1. uncovered (110) surface of TiO2 with the rutile structure, ordered monolayer of the thiol C11H22S (R-SH → RS* + H*, R = undec-10-enyl, H* on a surface anion), 2.61 molecules/nm², 1 per cell: BEEF-vdW on rev-vdW-DF2 geometries (remark: not checked against measurements; sensitive to the slab's thickness; protons moved, so the layer isn't quite the equation's product) energy of reaction per attached molecule starting from the unfunctionalised substrate and the gas (negative if downhill) -1.25 eV
2. monoclinic zirconia (No. 14), Se incorporated on the O sublattice, charge +1, spin 1/2, on the O site with 3 Zr at a mean 2.09 Å, about C1 symmetry, nucleus: O with 4 Zr at 2.18 to 2.28 Å, 2.85 Å from the atom with the most spin: HSE (remark: this charge is never the stable one) ¹⁷O hyperfine coupling (Axx + Ayy + Azz)/3 -24.6 MHz, anisotropic part b of the ¹⁷O hyperfine interaction (A∥ = a_iso + 2b) -8.78 MHz, ¹⁷O CQ -0.65 MHz, nuclear quadrupole coupling asymmetry η 0.32, net unpaired spin inside the atomic Voronoi polyhedron 0.061 electrons, PAW-sphere s spin population of the atom 0.003 electrons